Bi$_2$Br$_2$MgMnS$_4$ [C2/m], (010) facet, 7.8 Å film by PET-OMat-S (machine-learned potential) (remark: not the ground state) -> surface energy 0.30 J/m²
Mn4AuC2As [P-6m2] by PBEsol+DMFT -> theoretical E$_g$ 0.00 eV
BaF$_6$KV [P3m1], neutral interstitial K, 27-atom cell, from the pure elements by r²SCAN -> formation enthalpy 1.57 eV
Ge$_3$Y$_2$Zn$_6$ [P$\bar{6}$2m], (10$\bar{1}$0) facet, 6.5 Å film by PET-MAD-S 1.6 (machine-learned potential) -> surface energy 1.14 J/m²
Te$_6$Zr$_5$ [P$\bar{3}$m1], Mg substituting for Zr (site 1 of 4), 1 in 15 by PBEsol -> mean density of states in a window of roughly ±0.4 eV centred on E$_F$ 0.663 states/eV per atom
Sc4Os7Ge6 [Im-3m] by vdW-DF -> mean density of states in a window of roughly ±0.4 eV centred on E$_F$ 0.724 states/eV per atom
triclinic CaO$_5$Si$_2$, In substituting for Si (site 5 of 5), 1 in 8 by r²SCAN -> total magnetic moment per cell 1 μB, maximum local spin moment 0.523 μB
Ru2GeSn [P4/mmm], (110) surface, 8.7 Å film by optB88-vdW -> mean density of states in a window of roughly ±0.2 eV centred on E$_F$ 0.780 states/eV per atom